Calculations on Cd4SSe3 in Pm with evGW0@r²SCAN yield a theoretical band gap of 1.51 eV. Calculations on wolframite-type scandium tantalate (-1% uniaxial strain along [100]) with HSE06+BSE yield a binding energy of the lowest zero-momentum exciton of 0.667 eV, a spectral position of the lowest-energy bright exciton of 5.261 eV and an index of refraction n at a wavelength of 589 nm accounting for electron-hole attraction of 2.267. Calculations on TaNb₂S₆ in Cm with rVV10 yield a volume of 20.0 Å³ per atom. With PET-OMAD-S (machine-learned potential), we obtain for Pd₂AgAl in P4/mmm an E_f of -0.61 eV/atom. With optPBE-vdW, we obtain for Ni₂AuIn in P4/mmm a frequency of the lowest Γ-point optical mode (negative values denote imaginary frequencies) of 88.88 cm^-1. With LC-ωPBE+SOC, we obtain for Pb₂CdS₂Se in Cm (+3% biaxial strain in the (001) plane, other dimensions held) a theoretical band gap of 5.06 eV. Calculations on Mg2Si in Fm-3m (+4.5% shear strain between [001] and [110]) with PBEsol yield a theoretical band gap of 0.00 eV. Experiment gives unstrained Mg2Si (antifluorite, Fm-3m) a band gap of 0.77 eV (0 K, indirect). Calculations on Zr₄RuCu in Cmmm with PET-OMAD-S (machine-learned potential) yield a volume of 18.6 Å³ per atom.